First-principles data

orthorhombic Co2MnCrZr2 (space group Cmcm), -3% isotropic strain within the (100) plane; PBEsol+DMFT; largest screened d-shell local moment in the paramagnetic phase: 0.880 μ_B; maximum equal-time d-shell moment: 2.157 μ_B; QP mass enhancement: 1.554
tetragonal CoMn3Y2Si4 (space group P-4m2); PBEsol+DMFT; largest screened d-shell local moment in the paramagnetic phase: 2.031 μ_B; maximum equal-time d-shell moment: 2.645 μ_B
LaLuCu2O5 (space group Cm), +3.6% uniaxial strain along [010]; PBEsol+DMFT; largest screened d-shell local moment in the paramagnetic phase: 0.405 μ_B; maximum equal-time d-shell moment: 0.912 μ_B; QP mass enhancement: 1.886
tetragonal AgNi3Al4 (space group P-4m2), -0.8% strain applied along the [001] axis; PBEsol+DMFT; largest screened d-shell local moment in the paramagnetic phase: 0.063 μ_B; maximum equal-time d-shell moment: 0.962 μ_B; QP mass enhancement: 1.198
tetragonal AlCu5Mn (space group P4/mmm); PBEsol+DMFT (remark: not the ground state); largest screened d-shell local moment in the paramagnetic phase: 3.466 μ_B; maximum equal-time d-shell moment: 3.602 μ_B
tetragonal CoCaGe (space group P4/nmm), at 3 gigapascals; PBEsol+DMFT; largest screened d-shell local moment in the paramagnetic phase: 0.214 μ_B; maximum equal-time d-shell moment: 1.397 μ_B; QP mass enhancement: 1.263
monoclinic BiSnCoSb (space group Pm); PBEsol+DMFT; largest screened d-shell local moment in the paramagnetic phase: 0.816 μ_B; maximum equal-time d-shell moment: 1.545 μ_B; QP mass enhancement: 1.988
tetragonal Co4RhHf5 (space group P4/mmm); PBEsol+DMFT; largest screened d-shell local moment in the paramagnetic phase: 0.454 μ_B; maximum equal-time d-shell moment: 1.480 μ_B; QP mass enhancement: 1.530
orthorhombic NiPtFe3Mn (space group Pmm2), at 7.5 gigapascals; PBEsol+DMFT; largest screened d-shell local moment in the paramagnetic phase: 1.839 μ_B; maximum equal-time d-shell moment: 2.399 μ_B; QP mass enhancement: 3.015
NbRh3B (space group Pm-3m); PBEsol+DMFT; largest screened d-shell local moment in the paramagnetic phase: 0.479 μ_B; maximum equal-time d-shell moment: 1.775 μ_B; QP mass enhancement: 1.265
tetragonal Ga2CuAu4Mn (space group P4/mmm), constrained to the MnRh4CuGa2 lattice; PBEsol+DMFT; largest screened d-shell local moment in the paramagnetic phase: 3.231 μ_B; maximum equal-time d-shell moment: 3.409 μ_B
monoclinic PdHF6 (space group C2/m), under biaxial strain of +1.5% in the (001) plane, other dimensions fixed; PBEsol+DMFT; largest screened d-shell local moment in the paramagnetic phase: 0.594 μ_B; maximum equal-time d-shell moment: 1.330 μ_B
Mn4PdNi (space group Amm2); PBEsol+DMFT; largest screened d-shell local moment in the paramagnetic phase: 0.994 μ_B; maximum equal-time d-shell moment: 2.345 μ_B; QP mass enhancement: 1.850
tetragonal Co2RhFe (space group P4/mmm); PBEsol+DMFT; largest screened d-shell local moment in the paramagnetic phase: 2.290 μ_B; maximum equal-time d-shell moment: 2.651 μ_B
hexagonal Fe3W2Sb (space group P63/mmc); PBEsol+DMFT; largest screened d-shell local moment in the paramagnetic phase: 0.920 μ_B; maximum equal-time d-shell moment: 1.932 μ_B; QP mass enhancement: 2.060
tetragonal cobalt(II) telluride (CoTe) (space group I4/m); PBEsol+DMFT; largest screened d-shell local moment in the paramagnetic phase: 0.260 μ_B; maximum equal-time d-shell moment: 1.407 μ_B; QP mass enhancement: 1.565
orthorhombic Co5Ti3 (space group Cmmm); PBEsol+DMFT; largest screened d-shell local moment in the paramagnetic phase: 0.313 μ_B; maximum equal-time d-shell moment: 1.616 μ_B; QP mass enhancement: 1.494
cubic manganese monogermanide (MnGe) (space group P213), -3% strain applied along the [001] axis; PBEsol+DMFT; largest screened d-shell local moment in the paramagnetic phase: 1.160 μ_B; maximum equal-time d-shell moment: 2.232 μ_B; QP mass enhancement: 2.531
orthorhombic Cu3Ag3Co2 (space group Amm2); PBEsol+DMFT; largest screened d-shell local moment in the paramagnetic phase: 1.285 μ_B; maximum equal-time d-shell moment: 1.706 μ_B; QP mass enhancement: 3.617
rhombohedral Sn2TiS6 (space group R-3); PBEsol+DMFT; largest screened d-shell local moment in the paramagnetic phase: 0.000 μ_B; maximum equal-time d-shell moment: 1.384 μ_B
CrCdO6I (space group P312); PBEsol+DMFT; largest screened d-shell local moment in the paramagnetic phase: 2.907 μ_B; maximum equal-time d-shell moment: 3.062 μ_B
VNbWRu3 (space group P4mm); PBEsol+DMFT; largest screened d-shell local moment in the paramagnetic phase: 0.169 μ_B; maximum equal-time d-shell moment: 1.790 μ_B; QP mass enhancement: 1.139
tetragonal InNi2Pt (space group I-4m2); PBEsol+DMFT; largest screened d-shell local moment in the paramagnetic phase: 0.335 μ_B; maximum equal-time d-shell moment: 1.014 μ_B; QP mass enhancement: 1.978
hexagonal VHf6Sb2 (space group P-62m), shear strain of +1.8% between the [1-100] and [0001] directions; PBEsol+DMFT; largest screened d-shell local moment in the paramagnetic phase: 0.272 μ_B; maximum equal-time d-shell moment: 1.889 μ_B; QP mass enhancement: 1.070